Simulation summary

beta-Si3N4 [P63/m], Si on N's site next to a vacancy of N, on the N site with 3 Si neighbours at a mean 1.73 Å and the N site with 3 Si neighbours at a mean 1.74 Å, net spin 1 μB at charge +3 and 0 μB at charge +2 by DFT-HSE06 (remark: the pair isn't bound at some charges) -> transition level above valence band (+3/+2) 0.10 eV, transition level below conduction band (+3/+2) 5.67 eV
cubic CaF2 (calcium difluoride) [Fm-3m], silicon at the calcium position by DFT-HSE06 (remark: a charge may not be stable; the host's gap may be too narrow) -> transition level above valence band (-3/-4) 9.31 eV, transition level below conduction band (-3/-4) 0.13 eV
α-Ga2O3 [R-3c], interstitial Al by r2SCAN with HSE06 band edges + a hydrogenic model with r2SCAN's band mass (remark: a lower state may be missing; the host's gap may be too narrow) -> transition level above valence band (+2/+1) 4.57 eV, transition level below conduction band (+2/+1) 0.07 eV, transition level above valence band (+1/0) 4.62 eV, transition level below conduction band (+1/0) 0.02 eV
cubic Y2O3 [Ia-3], Hf on Y's site, in its lowest form at each charge by DFT-r2SCAN (remark: its two charges lie on unlike sites or axes; one charge would lose its carrier to a band; not checked against measurements) -> transition level above valence band (0/-1) 4.75 eV, pressure coefficient of the transition level's height above the valence band (0/-1) 26 meV/GPa, pressure coefficient of the transition level's depth below the conduction band (0/-1) 1 meV/GPa
Si2ON2 [Cmc21], B on N's site by G0W0@r2SCAN + r2SCAN relaxation energies (remark: an unsure finite-size correction; a charge may not be stable; the host's gap may be too narrow; not converged with the cell's size; not checked against measurements) -> transition level above valence band (+3/+2) 0.84 eV
LiNbO3-type lithium metatantalate, phosphorus at the oxygen position by G0W0@r2SCAN + r2SCAN relaxation energies (remark: the host's gap is unsure; not converged with the cell's size; not checked against measurements) -> transition level above valence band (+5/+3) 3.24 eV
alpha-quartz silicon(IV) oxide, magnesium at the silicon position paired with tin at the silicon position, net spin 1 μB at charge -1 and 0 μB at charge -2, in a metastable form at charge -2 by DD-r2SCAN -> transition level above valence band (-1/-2) 5.20 eV, transition level below conduction band (-1/-2) 5.39 eV
4H-carborundum [P63mc], interstitial tantalum, net spin 1 μB at charge +4 and 0 μB at charge +3 by DD-r2SCAN (remark: the same atoms are lower as another defect; an unsure charge correction) -> transition level above valence band (+4/+3) 0.40 eV, transition level below conduction band (+4/+3) 3.11 eV